Simulation summary

HSE06 run on 4H-SiC (space group P63mc), As on Si's site next to a vacancy of C, on the hexagonal site of Si and the quasi-cubic site of C, net spin 1 μB at charge 0 and 0 μB at charge -1 (remark: such values missed their lab check) finished: emission width at 0 K (hole capture at charge -1) = 0.34 eV
HISS run on monoclinic HfO2, Mo interstitial, net magnetization 2 μB (q = +4), 1 μB (q = +3) (remark: the spin is unsure; an unsure charge correction; such values missed their lab check) finished: emission width at 0 K (electron capture at charge +4) = 0.51 eV
HSE06 run on C (space group Fd-3m), vacancy of C, net spin 2 μB at charge 0 and 3 μB at charge -1, in a metastable form at charge 0 (remark: such values missed their lab check) finished: emission width at 0 K (electron capture at charge 0) = 0.20 eV, emission width at 0 K (hole capture at charge -1) = 0.22 eV
DD-r2SCAN run on InGaZnO4 (space group P2/m, monoclinic), N replacing O neighboring a vacant O site, ordered cations, at the O sites with nearest neighbours 2 Ga + 2 Zn (d_avg = 1.99 Å) and 2 Ga + 2 Zn (d_avg = 2.03 Å), spin moment 1 μB in the 0 charge state and 0 μB in the -1 charge state (remark: one charge is never the lowest (negative U); such values missed their lab check) finished: emission width at 0 K (hole capture at charge -1) = 0.45 eV
DD-r2SCAN run on low quartz (SiO2), Ir replacing Si, net magnetization 2 μB (q = -1), 1 μB (q = -2) (remark: such values missed their lab check) finished: emission width at 0 K (electron capture at charge -1) = 0.60 eV, emission width at 0 K (hole capture at charge -2) = 0.57 eV
DD-r2SCAN run on zinc-blende GaAs (space group F-43m), Si on Ga's site next to a vacancy of As, net spin 1 μB at charge +1 and 0 μB at charge 0 (remark: one charge is never the lowest (negative U); such values missed their lab check) finished: emission width at 0 K (electron capture at charge +1) = 0.20 eV
HSE06 run on monoclinic ZrO2, vacant O site, 4-coordinate O site, mean O–Zr bond length 2.21 Å, spin-only moments 0 μB (charge 0) and 1 μB (charge -1) (remark: the host also self-traps holes; such values missed their lab check) finished: emission width at 0 K (hole capture at charge -1) = 0.48 eV
DD-r2SCAN run on Ge, lattice vacancy neighboring the H interstitial, net magnetization 1 μB (q = 0), 0 μB (q = -1) (remark: the spin is unsure; a lower electronic state was found; such values missed their lab check) finished: emission width at 0 K (electron capture at charge 0) = 0.08 eV, emission width at 0 K (hole capture at charge -1) = 0.04 eV
HISS run on sapphire (Al2O3), P replacing Al, net magnetization 1 μB (q = +1), 0 μB (q = 0) (remark: one charge is never the lowest (negative U); such values missed their lab check) finished: emission width at 0 K (electron capture at charge +1) = 0.93 eV, emission width at 0 K (hole capture at charge 0) = 0.83 eV
HSE06 run on beta-Si3N4, Fe interstitial, net magnetization 4 μB (q = +2), 3 μB (q = +1) (remark: such values missed their lab check) finished: emission width at 0 K (electron capture at charge +2) = 0.55 eV, emission width at 0 K (hole capture at charge +1) = 0.56 eV
HISS run on Si, substitutional C neighboring the H interstitial, net magnetization 0 μB (q = +1), 1 μB (q = 0) (remark: such values missed their lab check) finished: emission width at 0 K (electron capture at charge +1) = 0.11 eV, emission width at 0 K (hole capture at charge 0) = 0.16 eV
DD-r2SCAN run on zinc-blende Si0.5Ge0.5, Se replacing Si, alloy with ordered site occupancy, spin-only moment 1 μ_B at charge state +1, 0 μ_B at charge state 0 (remark: such values missed their lab check) finished: emission width at 0 K (electron capture at charge +1) = 0.06 eV, emission width at 0 K (hole capture at charge 0) = 0.06 eV
r²SCAN run on hexagonal La2O3, Zr replacing La, net magnetization 1 μB (q = 0), 0 μB (q = -1) (remark: the host also self-traps holes; such values missed their lab check) finished: emission width at 0 K (hole capture at charge -1) = 0.42 eV
HSE06 run on β-Ga2O3 (space group C2/m, monoclinic), Mn replacing Ga, 6-coordinate Ga site, mean Ga–O bond length 2.00 Å, spin-only moments 3 μB (charge +1) and 4 μB (charge 0) (remark: the host also self-traps holes; such values missed their lab check) finished: emission width at 0 K (hole capture at charge 0) = 0.56 eV
DD-r2SCAN run on GaN, Si replacing N, net magnetization 0 μB (q = +3), 1 μB (q = +2) (remark: it has rearranged away from the named sites; one charge is never the lowest (negative U); the same atoms are lower as another defect; such values missed their lab check) finished: emission width at 0 K (electron capture at charge +3) = 0.37 eV, emission width at 0 K (hole capture at charge +2) = 0.36 eV
DD-r2SCAN run on ordered Hf0.5Zr0.5O2 (space group Pc, monoclinic), Pt replacing Hf, overall spin moment 0 μB when the defect charge is -2, 1 μB when it is -3, metastable arrangement when it is -3 (remark: one charge is never the lowest (negative U); the host also self-traps holes; such values missed their lab check) finished: emission width at 0 K (hole capture at charge -3) = 0.63 eV